Simulation summary

formula & symmetry & method & average volume per atom [A^3/atom] \\
\hline
Mo1 Nb1 Ru1 & P4/nmm, no. 129 & r2SCAN & 16 \\